Simulation summary

HSE06 run on NaTiSe4 (P21/c), (010) biaxial strain, ε = +3% finished: theoretical VBM–CBM gap = 1.8 eV
PET-OMat-S (machine-learned potential) run on Ag2Cu3CoSn2 (Pm), at 4 gigapascals finished: V/N = 15 Å³/atom
SevenNet-l3i5 (machine-learned potential) run on C4H7I2NSe2 (Cc) finished: V/N = 19 Å³/atom
HSE12s run on Ti2RuNiBi2 (I-42d) finished: theoretical Eg (direct) = 0.628 eV
PBEsol run on Fe5Co5PtNi (Imm2), +0.5% biaxial strain in the (001) plane finished: theoretical VBM–CBM gap = 0.0 eV
HSE06 run on Cu5Co7 (P3m1) (remark: doubtful: it includes the strain energy of another functional's geometry) finished: ΔHf = 0.1 eV/atom
LDA run on ordered Cd0.6Zn0.4S0.2Te0.8 (Cm), at 2 gigapascals finished: theoretical Eg (direct) = 0.647 eV
r2SCAN run on RhSn2 (Fddd) finished: ΔHf = -0.3 eV/atom
mTASK run on CuRh5Al9 (R3) finished: theoretical VBM–CBM gap = 0.0 eV
TASK run on elpasolite Rb2NaNiF6 finished: theoretical VBM–CBM gap = 0.0 eV
PBEsol run on ordered Hg0.5Zn0.5O (R-3m) (remark: doubtful) finished: orientationally averaged effective hole mass (harmonic average) = 1.237 m_0
HSE06 run on HfO2 (P42/nmc), -0.8% axial strain in the [110] direction finished: effective mass of electrons = 0.84 m_0
SevenNet-0 (machine-learned potential) run on RuFeIr4 (Pmmm) finished: ΔHf = 0.1 eV/atom
SevenNet-l3i5 (machine-learned potential) run on ordered Ba0.5Sr0.5Al2O4 (P-31m) finished: ΔHf = -3.1 eV/atom
r2SCAN run on ScHf3C2O2 (P3m1) finished: density = 10.79 g cm⁻³, average nearest-neighbor distance ⟨dNN⟩ = 2.259 Å, lattice parameter along the a axis = 3.203 Å, lattice parameter c = 11.03 Å, average distance from the O site to its 6 nearest neighbors = 2.394 Å
WC run on Fe5Ge (Cmmm) finished: average DOS within approximately ±0.2 eV of the Fermi level = 0.929 states/eV per atom, spin polarization ratio near the Fermi energy = -19.99 %, largest single-site spin moment (m_max) = 2.445 Bohr magnetons
r2SCAN run on SnGeSi7C3 (Cm), (001) biaxial strain, ε = -3% finished: lattice parameter along the a axis = 13.08 Å, b-axis lattice constant = 3.337 Å, lattice parameter c = 8.551 Å, density = 3.884 g cm⁻³, average nearest-neighbor distance ⟨dNN⟩ = 2.023 Å, shortest C–neighbor distance in the first coordination shell = 1.849 Å
PET-OMat-S (machine-learned potential) run on CrFe2AuN (P4/mmm) finished: V/N = 12 Å³/atom
r2SCAN run on Ta2VFe3 (R-3m) (remark: doubtful; without LO-TO splitting) finished: highest Γ-point phonon frequency = 392 cm^-1
PET-OMAD-S (machine-learned potential) run on CaLi2Al (P63/mmc) finished: second-order elastic constant C44 = 12.37 GPa, Poisson's ratio (Voigt–Reuss–Hill average) = 0.251, polycrystalline longitudinal elastic wave velocity vl = 5.327 km/s, speed of sound (shear waves, polycrystal) = 3.070 km/s, Debye characteristic temperature from elastic data = 361.8 K
MN12-L run on Pd6AuCu (P4/mmm) (remark: doubtful) finished: average DOS within approximately ±0.2 eV of the Fermi level = 0.921 states/eV per atom
PBEsol run on RaCr2Bi2 (I4/mmm), (110) biaxial strain, ε = +2% finished: average DOS within approximately ±0.2 eV of the Fermi level = 0.640 states/eV per atom, largest single-site spin moment (m_max) = 3.479 Bohr magnetons, elastic strain energy = 4.077 meV/atom, direction-averaged in-plane stress σip (positive for tension) = 1.161 GPa
PBEsol run on Co3Ru (P-6m2) finished: V/N = 11 Å³/atom
HSE06+D3 run on TeAsBr (C2/m) finished: theoretical Eg (direct) = 1.419 eV, orientationally averaged effective hole mass (harmonic average) = 0.672 m_0